Task: estimate the r2SCAN0 result for BiITe (space group P3m1, trigonal) (remark: the highest polar mode's).
Answer: TO phonon frequency at Γ 157 cm^-1

Task: estimate the r2SCAN+D4 result for cubic BAs (space group F-43m).
Answer: TO phonon frequency at Γ 706 cm^-1
Experimentally, BAs (F-43m) has a zone-centre TO phonon of 704 cm⁻¹ (zincblende, 11B-dominated mode in natural-isotope BAs, no LO-TO splitting observed, Raman spectroscopy).

Q: What does B3LYP give for PtSe2 (space group P-3m1) (remark: it relaxed far from the starting structure; the highest polar mode's)?
A: The TO phonon frequency at Γ is 231 cm^-1.

Q: What does r2SCAN+D3 give for pyrophanite (MnO₃Ti) (remark: D3 may have made this false; the highest polar mode's)?
A: The TO phonon frequency at Γ is 667 cm^-1.

Q: What does r2SCAN+D3 give for KLuO₈W₂ (space group C2/c, monoclinic) (remark: the highest polar mode's)?
A: The TO phonon frequency at Γ is 931 cm^-1.

Task: estimate the PBE result for tetragonal NdO₄V (remark: the highest polar mode's).
Answer: TO phonon frequency at Γ 781 cm^-1

Q: What does HSEsol give for EuGeKS₄ (space group P2₁, monoclinic) (remark: the highest polar mode's)?
A: The TO phonon frequency at Γ is 430 cm^-1.

Task: estimate the HSE06+D3 result for LiO₈V₃ (space group P2₁/m, monoclinic) (remark: the highest polar mode's).
Answer: TO phonon frequency at Γ 1107 cm^-1

Task: estimate the r2SCAN+D3 result for EuF2 (space group Fm-3m).
Answer: TO phonon frequency at Γ 191 cm^-1
Measurements on EuF2 (Fm-3m) find a zone-centre TO phonon of 203 cm⁻¹ (fluorite, 80 K).

Task: estimate the r2SCAN0 result for zircon-type ScPO4 (space group I41/amd) (remark: the highest polar mode's).
Answer: TO phonon frequency at Γ 1117 cm^-1

Task: estimate the BEEF-vdW result for zinc-blende ZnSe (space group F-43m).
Answer: TO phonon frequency at Γ 188 cm^-1
Experiment gives it a zone-centre TO phonon of 209 cm⁻¹ (zincblende, bulk sample).

Q: What does r2SCAN0 give for brucite Mg(OH)2 (space group P-3m1) (remark: the highest polar mode's)?
A: The TO phonon frequency at Γ is 3959 cm^-1.

Q: What does AM05 give for zinc-blende GaN (space group F4̄3m, cubic)?
A: The TO phonon frequency at Γ is 535 cm^-1.
Experiment gives it a zone-centre TO phonon of 555 cm⁻¹ (zincblende, 298 K, Raman).

Task: estimate the optB86b-vdW result for B1 BrK.
Answer: TO phonon frequency at Γ 120 cm^-1
In experiments on BrK (Fm-3m), the zone-centre TO phonon is 120 cm⁻¹ (NaCl structure, 90 K, inelastic neutron scattering).

Q: What does r2SCAN+rVV10 give for Mn3O4 (space group I41/amd) (remark: the highest polar mode's)?
A: The TO phonon frequency at Γ is 595 cm^-1.

Q: What does r2SCAN0 give for CaH₂O₂ (space group P3̄m1, trigonal) (remark: the highest polar mode's)?
A: The TO phonon frequency at Γ is 3925 cm^-1.